DFT results

## ZrCuSiAs in P4/nmm, (110) surface
r²SCAN+rVV10 results
E_vac − EF: 4.26 eV

## NbPtSi in #62, (210) surface plane
r2SCAN meta-GGA results
E_vac − EF: 4.66 eV

## CoTh3Te2 in #12, (10-1) surface plane, ISPIN = 1
r2SCAN meta-GGA results
E_vac − EF: 3.16 eV

## MgTiAu2 in #225, (211) surface plane
r2SCAN meta-GGA results
E_vac − EF: 3.99 eV

## Ta2VB4 in #71, (114) surface plane
DFT (PBEsol) results
E_vac − EF: 4.02 eV

## PdAu3 in #139, (110) surface plane
RPBE results
E_vac − EF: 4.84 eV

## Ho2MgGe2 in #127, (221) surface plane
r2SCAN meta-GGA results
E_vac − EF: 3.68 eV

## Ti2Be2Ga in #127, (211) surface plane
r2SCAN meta-GGA results
E_vac − EF: 4.37 eV